Computed values

When HfSe2I2 in C2/m, monoclinic is calculated with MACE-MPA-0+D3(BJ) (machine-learned potential), the E_f is -1.1 eV atom⁻¹.
When AlB3Sb2As2 in Cm is calculated with PET-OMAD-S (machine-learned potential) (remark: without LO-TO splitting), the highest optical phonon frequency at Γ is 624 cm⁻¹.
We ran DFT-LDA on Pb2Sn2Se2STe in Pmmm, orthorhombic and found that its average volume per atom is 27 Å3/atom.
We ran HSE06 hybrid DFT on Nb2MoCo in P4/mmm (+2.4% uniaxial strain along [001]) and found that its magnetic moment is 0.4 Bohr magnetons per atom.
We ran HSE06 hybrid DFT on Mg2SnS3O in Cm, monoclinic (shear strain of +3.6% between the [001] and [010] directions) (remark: without LO-TO splitting) and found that its highest optical phonon frequency at Γ is 572 cm⁻¹.
We ran vdW-DF3-opt2 on BaCa2PBi in P4mm, tetragonal (remark: doubtful) and found that its reciprocal of the direction-averaged inverse hole effective mass is 0.822 m_0.
We ran HSE06 hybrid DFT on W2MoSi in Ama2, orthorhombic (keeping the V2MoSi lattice) and found that its calculated bandgap energy is 0.0 eV.
We ran B1WC on Pb4CdTe5 in R-3m, rhombohedral and found that its calculated E_g (direct) is 1.231 eV.
We ran HSE06 hybrid DFT on RbCaSbI6 in P312, trigonal (+1.5% (0001) biaxial strain) and found that its lowest q = 0 optical phonon frequency ν_opt (minus sign if imaginary) is 17.66 cm⁻¹.
When W3Ta in Pm-3n, cubic is calculated with PET-OMAD-S (machine-learned potential), the bulk modulus B is 267 GPa.
When ScAuO2 in P63/mmc (-0.5% biaxial strain in the (0001) plane) is calculated with PET-OMat-S (machine-learned potential), the energy difference ΔE with respect to the unstrained lattice is 0.399 meV/atom and the mean in-plane stress σ_∥ (positive = tensile) is -0.919 GPa.
We ran WC on NbMo4Si in Amm2, orthorhombic (+2% uniaxial strain parallel to [001]) and found that its average DOS within approximately ±0.2 eV of the Fermi level is 0.828 states/eV per atom.
When NiCuAl in Imma is calculated with SOGGA, the average DOS within approximately ±0.2 eV of the Fermi level is 0.485 states/eV per atom.
We ran r2SCAN+D3(BJ) on ordered Hf0.5Zr0.5S2 in P2/m, monoclinic (-3% uniaxial strain parallel to [010]) and found that its lowest q = 0 optical phonon frequency ν_opt (minus sign if imaginary) is 21.12 cm⁻¹.
We ran r2SCAN meta-GGA on Ba2SrRuO6 in R-3 (remark: not the ground state) and found that its lowest q = 0 optical phonon frequency ν_opt (minus sign if imaginary) is 40.25 cm⁻¹.
We ran B1WC on SnHgS2 in C2, monoclinic and found that its calculated bandgap energy is 0.7 eV.